With PBE, we obtain for trigonal CdZnS2 in P3m1 (P3m1 order with 38% unlike pairs) an E_form of -0.71 eV atom⁻¹. With PET-OMat-S+D3(BJ) (machine-learned potential), we obtain for monoclinic YAlGa2N4 in Pm a Hill shear modulus of 63.44 GPa and a Hill-averaged Young's modulus of 167.1 GPa.